The reaction HfCp(NMe2)3 → C11H22HfN3* + H* (by C-H scission; HfCp(NMe2)3 = (cyclopentadienyl)tris(dimethylamido)hafnium) at a full inhibitor layer of trimethoxy(phenyl)silane (bound by SiPh(OMe)3 → SiC9H13O3* + ½ H2; 1.3 per nm²), less one molecule per cell, on clean W(110) surface (simulation cell cross-section 1.48 nm²) was studied in r2SCAN+rVV10 (remark: an unconfirmed saddle), where its partial charge of the reacting W atom at the transition state from Bader analysis equals 0.22 e, its partial charge of the reacting C atom at the transition state from Bader analysis equals 0.13 e and its partial charge of the reacting H atom at the transition state from Bader analysis equals -0.20 e.